Calculated properties

crystal  symmetry  method  D(E) averaged from about 0.4 eV below to about 0.4 eV above E$_F$ [states/eV per atom]  spin polarization around the Fermi energy [%]  largest atomic spin magnetic moment [Bohr magnetons]
SnFe$_2$Mn  P4/mmm, No. 123  rVV10  0.971  1.94  2.656